Q: What does HSE06 give for Pb on Mg's site in MgAl2O4 spinel [Fd-3m]?
A: The minimum Pb–O interatomic distance in charge state +2 is 2.00 Å, the Δr(Pb) from the lattice site, q = +2 is 0.01 Å, the minimum Pb–O interatomic distance in charge state +1 is 2.10 Å, the Δr(Pb) from the lattice site, q = +1 is 0.00 Å, the minimum Pb–O interatomic distance in charge state 0 is 2.18 Å and the Δr(Pb) from the lattice site, q = 0 is 0.01 Å.